Computed values

gaseous Mn(EtCp)(OH), name: (ethylcyclopentadienyl)(hydroxo)manganese | ωB97X-D3(BJ) | Hirshfeld charge on Mn 0.43 e | stockholder (Hirshfeld) charge on the ethylcyclopentadienyl ligand -0.12 e | charge on the hydroxy group from Hirshfeld population analysis -0.31 e | Mn Hirshfeld spin population 4.59 | summed Hirshfeld spin population over the EtCp ligand atoms 0.26 | integrated spin density on the OH ligand (Hirshfeld partitioning) 0.15